We ran r²SCAN+U on orthorhombic calcium titanium oxide Ca2Ti5O9 (space group Pmm2) and found that its bulk modulus is 153 GPa.